{"compound": "ZrHfBa₂O₆", "space_group": "Fm3̄m, cubic", "method": "r2SCAN", "density [g/cm³]": 7.22, "energy above competing phases [meV/atom]": 0, "cohesive energy [eV/atom]": 6.94}
{"compound": "CsFeSO5", "space_group": "C2", "method": "a learned potential, on a structure that the potential relaxed and DFT didn't", "volume by a learned potential, on a structure that it relaxed and DFT didn't [Å³ per atom]": 19.89, "formation energy by a learned potential, on a structure that it relaxed and DFT didn't [eV per atom]": -1.796, "energy above rivals by a learned potential, on a structure that it relaxed and DFT didn't [meV per atom]": 106}
{"compound": "α-dilithium oxide", "method": "PBEsol", "density [g/cm³]": 2.07, "experiment": "density = 2013 kg/m³ (298 K)"}
{"compound": "Sc₂FeMnO₆", "space_group": "P2₁/c, monoclinic", "method": "r2SCAN", "density [g/cm³]": 4.84, "energy above competing phases [meV/atom]": 64, "cohesive energy [eV/atom]": 6.12}
{"compound": "HfP₂S₆", "space_group": "Fdd2, orthorhombic", "method": "r2SCAN", "volume [Å³/atom]": 27.7}
{"compound": "Nb₂CrO₆", "space_group": "P4₂/mnm, tetragonal", "method": "r2SCAN+U", "largest atomic moment [μB]": 2.48, "magnetisation [T]": 0.00, "lead of parallel spins over the best other order [meV per magnetic atom]": -2.3}
{"compound": "CrCsP₂S₇", "space_group": "C2, monoclinic", "method": "PBE", "net moment [μB/atom]": 0.00}
{"compound": "calcium selenogallate", "space_group": "I4̄, tetragonal", "method": "HSE06", "calculated band gap [eV]": 3.24}